Formula  Symmetry  System  Theory  Remark  Result
CrTiWO$_{6}$(110) slab  #102  3 O termination above Cr$_{2}$Ti$_{2}$W$_{2}$O$_{6}$  r2SCAN+U  -  E$_{surf}$ 1.1 J/m2
Zr$_{3}$O$_{3}$N$_{2}$  #63  N interstitial (N$_\text{i}$)  hybrid DFT (HSE06)  further charges may be stable  (+3/+1) transition level above the valence band 1.39 eV; (+3/+1) transition level below the conduction band 2.69 eV; (+1/0) donor level above the valence band 1.58 eV; (+1/0) donor level below the conduction band 2.50 eV; (0/-1) acceptor level above the valence band 1.98 eV; (0/-1) acceptor level below the conduction band 2.10 eV
PbTeO3  P41  Pb vacancy  hybrid DFT (HSE06)  further charges may be stable  (+3/+2) triple donor level above the valence band 0.28 eV; (+3/+2) triple donor level below the conduction band 3.54 eV; (+2/-2) transition level above the valence band 1.22 eV; (+2/-2) transition level below the conduction band 2.60 eV
C-type Y$_{2}$O$_{3}$  -  Zr–Zr complex (Zr$_\text{Y}$–Zr$_\text{Y}$)  hybrid DFT (HSE06)  -  metastable (+2/+1) double donor level above the valence band 4.87 eV; metastable (+2/+1) double donor level below the conduction band 0.79 eV; metastable (+1/0) donor level above the valence band 4.79 eV; metastable (+1/0) donor level below the conduction band 0.87 eV